{"formula": "acetylacetonate complex Ru(acac)2 adsorbed at the Al/Ru-terminated (110) face of RuAl", "case": "acac: acetylacetonate", "xc": "rev-vdW-DF2", "maximum Ru–O bond distance in the adsorbate [Å]": 2.11, "maximum C–O bond distance in the adsorbate [Å]": 1.41}
{"formula": "Ru(CO)5 on H-precovered Ru(0001) (7.5 H/nm²)", "case": "A = 1.59 nm²", "xc": "rev-vdW-DF2", "remark": "a ligand is bound by another atom than usual; it may split as it lands", "maximum Ru–O bond distance in the adsorbate [Å]": 2.35, "maximum Ru–C bond distance in the adsorbate [Å]": 2.02}